Computed values

formula  case  theory  remark  result
fcc Rh(100) with 4.3 O atoms per nm², deposited at random and annealed  mean of 2 samples, 116 Å² surface cell  PBEsol + Boltzmann transport  the same calculation in r2SCAN missed its lab check; the samples are probably one ordered structure  degree of diffuse electron scattering, 1 - p (0 when purely specular) 0.947; slope of film resistivity versus inverse thickness per surface, thick-film limit 6.35 μΩ cm nm
flat, uncontaminated (111) face of B20 CoSi with Si as the outermost layer  as-cut spacing of 0.24 Å from the top layer to the (Co) layer below, primitive surface cell  PBEsol + Boltzmann transport  the same calculation in r2SCAN missed its lab check on pure metals; leaves out conduction by topological surface states; a lower electronic state was found but not used  degree of diffuse electron scattering, 1 - p (0 when purely specular) 0.536; slope of film resistivity versus inverse thickness per surface, thick-film limit 106.83 μΩ cm nm; 1 - p, unrelaxed (0 for a specular surface) 0.556; (ρ − ρ_bulk)·d per surface of a thick film in the fully diffuse limit 199.33 μΩ cm nm
CsCl-type RhAl(110) with a thin melt-quenched Al2O3 cap  50 atoms/nm² layer, averaged over 2 samples, 100 Å² surface cell  r²SCAN + Boltzmann transport  this method missed its lab check on pure metals; a learned potential made the layer; a wider cell would probably scatter more  degree of diffuse electron scattering, 1 - p (0 when purely specular) 0.355; resistivity increase due to surface scattering times film thickness, per surface, for thick films, averaged over the direction of current flow 10.06 μΩ cm nm; (ρ_film − ρ0)·t/2 for a thick film with two identical surfaces, j ∥ [001] 11.96 μΩ cm nm; (ρ_film − ρ0)·t/2 for a thick film with two identical surfaces, j ∥ [1-10] 8.19 μΩ cm nm
Mo(110) (A2, bcc) with a thin melt-quenched MoO3 cap  43 atoms/nm² layer, averaged over 2 samples, 112 Å² surface cell  r²SCAN + Boltzmann transport  this method missed its lab check; a learned potential made the layer; a lower electronic state was found but not used  degree of diffuse electron scattering, 1 - p (0 when purely specular) 0.611; resistivity increase due to surface scattering times film thickness, per surface, for thick films, averaged over the direction of current flow 6.44 μΩ cm nm; (ρ_film − ρ0)·t/2 for a thick film with two identical surfaces, j ∥ [001] 8.08 μΩ cm nm; (ρ_film − ρ0)·t/2 for a thick film with two identical surfaces, j ∥ [1-10] 4.80 μΩ cm nm